Simulation summary

Formula & Space group & Case & Method & Remark & Result \\
\hline
the transition state of the gas-phase ligand exchange VOCl3 + SiH2I2 → VOCl2I + SiH2ClI & - & singlet path & ωB97X-D3(BJ) & - & Si-Cl distance (forming bond) 2.27 Å; Si-Cl Mayer bond order (forming bond) 0.71 \\
α-Al2O3 & R-3c & C on Al's site next to a vacancy of O, net spin 0 μB at charge +3 and 1 μB at charge +2, in a metastable form at charge +3 & r2SCAN meta-GGA & one charge is never the lowest (negative U); this method missed its lab check & transition level above valence band (+3/+2) 2.35 eV; transition level below conduction band (+3/+2) 4.80 eV \\
AlCpCl2 adsorbed on Al/Cu-terminated θ-CuAl2(101) & - & - & r2SCAN+rVV10//rev-vdW-DF2 & the same calculation in rev-vdW-DF2 missed its lab check on binding energies & harmonic free energy of adsorption at 10 Pa (200 °C) -0.50 eV; harmonic free energy of adsorption at 10 Pa (300 °C) -0.24 eV; harmonic free energy of adsorption at 10 Pa (400 °C) 0.02 eV \\
4H-SiC & P63mc & Sc on Si's site next to a vacancy of C, 4H polytype, charge 0, spin 1/2, on the hexagonal site of C and the quasi-cubic site of Si, about Cs symmetry, nucleus: C with 4 Si at 1.87 to 1.90 Å, 4.9 Å from the atom with the most spin, mean of 2 alike & DD-PBE0 on HSE06 geometries & - & isotropic ¹³C hyperfine coupling a 18.6 MHz; axial ¹³C hyperfine coupling b (A∥ = a + 2b) 2.85 MHz; net spin on the atom (in its Voronoi cell) 0.032 electrons \\
zincblende BP & F-43m & arsenic at an interstitial site, q = +1, defect density 1×10²⁰ cm⁻³, RTA at 300 K, without phonon-carrier scattering & PBEsol (partly with r2SCAN force constants) + T-matrix and Boltzmann transport & the same calculation in r2SCAN missed its lab check on dopants that give free carriers; from a small supercell, whose images affect the defect strongly & phonon frequency (below which 50% of the heat is carried) 2.8 THz; phonon mean free path (below which 50% of the heat is carried) 150 nm \\
second intermediate in the aqueous oxidation of the Si-Si bond of SiHF2-SiH3 (a cluster model of silicon) by ClO⁻ & - & 3 further explicit waters, etchant at 1 mol/L, multistep oxidation; at this point: adduct & ωB97M-V/SMD//B3LYP-D4 & - & Si-Si Wiberg bond order (bond to the leaving group) 0.87; intrinsic atomic orbital charge on the central Si 1.31 e; intrinsic atomic orbital charge on the leaving Si 0.29 e; Si-O Wiberg bond order (new bond) 0.50 \\
amorphous indium gallium zinc oxide with an atomic ratio of In:Ga:Zn = 3:1:1 & - & O atom (bonded to 3 In and 1 Ga; 3.95 Å from the defect) at an O vacancy holding two H (charge 0; as two H on metals; the missing O was bonded to 2 In and 1 Ga; nearest metals In at 1.8 Å, Ga at 2.0 Å, In at 2.9 Å, Zn at 3.1 Å and In at 3.3 Å) & r2SCAN meta-GGA & such values missed their lab check; a learned potential made the glass; includes a lasting rearrangement of the glass & quadrupole coupling C_Q of ¹⁷O -2.31 MHz; field-gradient asymmetry η 0.45 \\
(0001)-oriented AlN with three-quarters of a monolayer of fluorine atoms, referenced to the topmost aluminum layer & - & surface F atom (bonded to Al; 0.1 Å below the adsorbate-free surface's top heavy atom; one of 2 alike) beside reacted SiH2Cl2 (split into ClH2Si (on Al and F) and Cl (on Al)), areal coverage of 1.00 per square nanometer & PBEsol ΔSCF on r2SCAN+rVV10 geometries & its lab check passed, but had no case like this; the slab has an unscreened polarization field; the slab's own field lowers the top's lines by roughly 0.55 eV against the substrate's; other products may be lower & core-level F 1s binding energy (from the vacuum level of the adsorbate-free surface, calibrated to one measured line) 690.59 eV \\
the reaction NiCp(NO)* → Ni(Cp)* + NO* on Si-terminated NiSi2(111) precovered with 7.8 H per nm² & - & 1.15 nm² cell & harmonic transition-state theory on rev-vdW-DF2 & this method missed its lab check on clean surfaces' barriers; the layer rearranges into a higher form than its reference, and a lower one may exist; may be too fast, as any rise to the separated fragments isn't counted & log10 of the forward rate constant in s⁻¹ (200 °C) 6.5; log10 of the forward rate constant in s⁻¹ (300 °C) 7.6; log10 of the forward rate constant in s⁻¹ (400 °C) 8.4; log10 of the reaction probability per collision from the gas (300 °C, if the layer doesn't block it) -5.5 \\
GeSe glass & - & reaction Ge-Ge + H2 → Ge-H + H-Ge of one molecule with one Ge-Ge bond, at one 2.5 Å bond picked for a low product, with the attacked Ge bonded to 3 Se and 1 Ge, and the leaving Ge to 4 Ge at angles of 82°, 107° and 112° to the bond & rev-vdW-DF2 on r2SCAN+rVV10 geometries & the same calculation in r2SCAN+rVV10 missed its lab check on reaction energies; a learned potential made the glass & reaction energy (from the free gas and the empty glass, negative if favourable) 0.40 eV \\
Cu(P) Σ11 (332)/[1-10] symmetric tilt grain boundary, fcc Cu host with P at the boundary & - & replacing the least crowded copper atom, one solute atom for every 1.20 nm² & r2SCAN meta-GGA & this method missed its lab check & segregation energy from a substitutional site in bulk Cu (negative if bound) -0.16 eV \\
antipolar Pbca ZrO$_2$ (211) slab in vacuum (5 cation layers) & - & 4 O removed from each face of the 91 Å² slab cell with 2 F added for each one, indexed using cell edges of 10.1, 5.3 and 5.1 Å & r2SCAN+rVV10 & not checked against measurements; the k-mesh can miss a band edge & electron affinity (from the bulk band edge, mean of both faces) 3.94 eV \\
second intermediate in the aqueous cleavage of the Ge-Ge bond of Ge(GeH3)2(OH)-GeH3 (a cluster model of germanium) by HF with H3O⁺ & - & 3 further explicit waters, etchant at 1 mol/L, its parts already together, associative path; at this point: with the bond broken and a new group on the center & ωB97M-V/SMD//B3LYP-D4 & - & intrinsic atomic orbital charge on the central Ge 0.93 e; intrinsic atomic orbital charge on the leaving Ge -0.30 e; Ge-F Wiberg bond order (new bond) 0.60 \\
breaking of the Zr-O bond of ZrF$_3$-OSi(OH)$_3$ by water in aqueous solution (a model cluster for zirconium silicate) & - & hydrolysis pathway, in pure water, 3 extra water molecules treated explicitly & r2SCAN-D4/SMD//B3LYP-D4 & this method missed its lab check; includes the metal's uptake of water; the metal may hold too few waters; forms with a further bridge, which can be much lower, were left out & Gibbs energy of the reactant complex relative to the separated reactants (25 °C) -77.7 kJ/mol; Gibbs energy of the transition state relative to the separated reactants (Zr-O breaks, 25 °C) -26.8 kJ/mol; Gibbs energy of the product complex relative to the separated reactants (25 °C) -52.6 kJ/mol \\
Mo3 Si1 & Pm-3n & V_Si–N complex, CN = 4 (Mo) around N, one Mo moved to an Si site, incl. vacancy formation, μ(N) from NH$_3$ with H$_2$ released, μ(Si) from pure Si & PBEsol on rescaled r2SCAN geometries & not checked against measurements & solution energy (without zero-point energy) 5.10 eV; solution energy (with zero-point energy from r2SCAN) 4.69 eV \\
S3 Se1 Zn4 & P-43m & platinum replacing zinc, ordered alloy & r2SCAN meta-GGA & - & distance from the Pt atom to its nearest neighbour, S (charge 0) 2.35 Å; displacement of the Pt atom from the lattice site (charge 0) 0.33 Å; distance from the Pt atom to its nearest neighbour, S (charge -1) 2.30 Å; displacement of the Pt atom from the lattice site (charge -1) 0.67 Å; distance from the Pt atom to its nearest neighbour, S (charge -2) 2.36 Å; displacement of the Pt atom from the lattice site (charge -2) 0.84 Å \\